First-principles data

[HISS] N_O with added H near the a-Al2O3/a-InGa3Zn2O8 interface, in the amorphous InGa3Zn2O8, 0.2 Å away from interface 1 (remark: one site in one model; a metastable level in HSE06; the passivant doesn't stay bonded at the defect; its depth differs with its charge; the same calculation in HSE06 missed its lab check): ε(+1/0) − E_VBM, a-InGa3Zn2O8 = 1.60 eV
[HISS] In-on-Hf substitutional defect near the amorphous HfO2/amorphous InGa3Zn2O8 heterointerface, interface 1, depth 0.4 Å into a-HfO2, 6 oxygen neighbors (remark: one site in one model; involves a charge at which the stack's own anions bond to each other; not converged with the cell's size; the same calculation in HSE06 missed its lab check): ε(+1/-1) − E_VBM, a-InGa3Zn2O8 = 2.29 eV